DFT (r2SCAN) predicts that interstitial H near the Ge(001)/Al2O3 interface (0.3 Å into the Ge from interface 2, the lower (001) face of Ge against Al2O3, bonded to 1 O at charge +1, bonded to 1 O at charge -1) (remark: one site in one model; shallow levels aren't counted; the H stays a proton, with its electrons on the stack's own atoms; its depth differs with its charge) has a most stable defect charge state with the Fermi energy at the top of the germanium valence band of 1 e and a defect charge state with the Fermi level at the Ge conduction band edge of -1 e.